Computed values

crystal, case, method, distance r(P–O) to the nearest O (counting atoms neighbouring P or its initial position) [angstrom], longitudinal spring constant between phosphorus and its nearest oxygen atom among the neighbors of its relaxed and initial positions [eV/Å²], interatomic distance from P to its 2nd nearest O among the neighbours of P and of its original site [angstrom], longitudinal force constant between P and the 2nd nearest of the O atoms neighboring it or its starting site [eV/Å²]
monoclinic HfO2, "phosphorus substituting for oxygen, threefold-coordinated O site, charge state -1, P displaced off-site on relaxation", DFT-PBEsol, 2.75, 3.8, 2.92, 2.7